Simulation summary

Task: estimate the PBEsol on HSE06 geometries result for Ag on Si's site in 4H-SiC (space group P63mc) (4H polytype, charge -2, spin 1/2, on the hexagonal site of Si, about C1 symmetry, nucleus: Si with 4 C at 1.84 to 1.90 Å, 1.84 Å from the atom with the most spin) (remark: rough, as it's sensitive to the k-mesh; the isotropic part lacks core polarization).
Answer: isotropic ²⁹Si hyperfine coupling a 13.5 MHz and axial ²⁹Si hyperfine coupling b (A∥ = a + 2b) -0.75 MHz